Formula	Space group	System	measured	Functional	Remark	Result
Sb2SeTe2	#160	2D form, 1 monolayer	-	PET-OMat-S+D3(BJ) (machine-learned potential)	-	cleavage energy 0.40 J/m²
InGa3Te2SeS	-	sheet	-	PBE	-	mean in-plane Young's modulus of the sheet 53.62 N/m; energy of mixing from In4Te2SeS and Ga4Te2SeS as such sheets 17.53 meV/atom
TaIrCo2	P4/mmm	-	-	PBE	doubtful: it includes the strain energy of another functional's geometry	energy of formation -0.37 eV per atom
ScInN2(010)	#59	6.9 Å thick film	-	PET-MAD-S 1.6 (machine-learned potential)	-	surface energy 1.13 J/m²
cubic SrTiO3	Pm-3m	-	band gap 3.2 eV (bulk)	r2SCAN	-	calculated band gap 2.26 eV
PtMoSe3Te	#156	I(Te), 1 of 4 replaced	-	LDA	-	density of states within about 0.4 eV of the Fermi level 0.514 states/eV per atom
ScGaN2(11-20)	#156	10.1 Å thick film	-	PBEsol	-	surface energy 1.43 J/m²
PbSe	#63	2D form, 1 monolayer	-	HSE06@PBE	-	ionization potential 4.76 eV